First-principles data

Crystal	Space group	Method	Bulk modulus [GPa]
tetragonal SnPd₁₄Cr	P4/mmm	r2SCAN	176
trigonal Al₂SrBaGe₂	P-3m1	r2SCAN	49